- ZnIr2Ni8 (space group C2/m, monoclinic): DFT-r2SCAN elastic tensor component C44 146 GPa, elastic tensor component C55 65.7 GPa, elastic tensor component C66 138 GPa, elastic tensor component C15 -28.7 GPa, elastic tensor component C25 0.7 GPa, elastic tensor component C35 15.0 GPa
- LaAl2Si2 (space group P-3m1): DFT-r2SCAN elastic tensor component C11 129 GPa, elastic tensor component C12 39.8 GPa, elastic tensor component C13 55.1 GPa, elastic tensor component C33 139 GPa, elastic tensor component C44 50.5 GPa, elastic tensor component C14 16.4 GPa
- Au2Pd3Y (space group Cmmm, orthorhombic): DFT-r2SCAN elastic tensor component C44 58.8 GPa, elastic tensor component C55 66.0 GPa, elastic tensor component C66 64.2 GPa
- Rh2CoFe5 (space group I4/mmm, tetragonal): DFT-r2SCAN elastic tensor component C11 366 GPa, elastic tensor component C12 105 GPa, elastic tensor component C13 152 GPa, elastic tensor component C33 313 GPa, elastic tensor component C44 131 GPa, elastic tensor component C66 90.4 GPa
- AgCuTi2 (space group P4mm, tetragonal): DFT-r2SCAN elastic tensor component C11 183 GPa, elastic tensor component C12 108 GPa, elastic tensor component C13 114 GPa, elastic tensor component C33 177 GPa, elastic tensor component C44 84.2 GPa, elastic tensor component C66 88.7 GPa
- ZrTa4 (space group I4/m): DFT-r2SCAN elastic tensor component C11 232 GPa, elastic tensor component C12 129 GPa, elastic tensor component C13 136 GPa, elastic tensor component C33 241 GPa, elastic tensor component C44 53.5 GPa, elastic tensor component C66 50.9 GPa
- Nb2Co2GaSb (space group I-42d): DFT-r2SCAN elastic tensor component C11 323 GPa, elastic tensor component C12 105 GPa, elastic tensor component C13 105 GPa, elastic tensor component C33 318 GPa, elastic tensor component C44 86.1 GPa, elastic tensor component C66 87.7 GPa
- VCuO4 (space group Imma, orthorhombic): r2SCAN+rVV10 elastic tensor component C44 8.9 GPa, elastic tensor component C55 23.7 GPa, elastic tensor component C66 117 GPa
- Ag2ZnSiSe4 (space group I-4): DFT-r2SCAN elastic tensor component C16 0.1 GPa
- Bi2CaBa3O9 (space group P-3m1, trigonal): DFT-r2SCAN elastic tensor component C11 198 GPa, elastic tensor component C12 63.1 GPa, elastic tensor component C13 69.7 GPa, elastic tensor component C33 194 GPa, elastic tensor component C44 72.1 GPa, elastic tensor component C14 -10.6 GPa
- HfAg2BaS4 (space group I222, orthorhombic): r2SCAN+rVV10 elastic tensor component C11 84.3 GPa, elastic tensor component C12 38.2 GPa, elastic tensor component C13 31.4 GPa, elastic tensor component C22 56.9 GPa, elastic tensor component C23 26.0 GPa, elastic tensor component C33 62.5 GPa
- Co4Ca3Si4 (space group I-43m, cubic): DFT-r2SCAN elastic tensor component C11 206 GPa, elastic tensor component C12 67.4 GPa, elastic tensor component C44 58.3 GPa
- Al2SrAs2 (space group P2/m, monoclinic): DFT-r2SCAN elastic tensor component C11 100 GPa, elastic tensor component C12 45.2 GPa, elastic tensor component C13 24.8 GPa, elastic tensor component C22 123 GPa, elastic tensor component C23 13.6 GPa, elastic tensor component C33 129 GPa
- CdHgTeSe (space group R3m, rhombohedral): r2SCAN+rVV10 elastic tensor component C11 71.2 GPa, elastic tensor component C12 38.9 GPa, elastic tensor component C13 33.9 GPa, elastic tensor component C33 72.0 GPa, elastic tensor component C44 11.3 GPa, elastic tensor component C14 -6.1 GPa
- Co3O2F4 (space group P-1, triclinic): r2SCAN+U elastic tensor component C44 52.6 GPa, elastic tensor component C55 70.5 GPa, elastic tensor component C66 90.2 GPa, elastic tensor component C14 11.1 GPa, elastic tensor component C15 -11.8 GPa, elastic tensor component C16 -7.8 GPa
- ordered Ba0.25Ca0.75Zn (space group P4/mmm, tetragonal): DFT-r2SCAN elastic tensor component C11 60.2 GPa, elastic tensor component C12 10.6 GPa, elastic tensor component C13 22.7 GPa, elastic tensor component C33 48.7 GPa, elastic tensor component C44 21.2 GPa, elastic tensor component C66 13.5 GPa